We ran HSE06 on Sn2SiGe [P63mc] (remark: doubtful: it includes the strain energy of another functional's geometry) and found that its energy of mixing from SnGe and SnSi in the P63/mmc structure is 5.337 meV/atom. We ran OFR2 on Sn4Si3Ge [P3m1] (remark: doubtful: it includes the strain energy of another functional's geometry) and found that its energy of mixing from SnGe and SnSi in the P63/mmc structure is 2.317 meV/atom.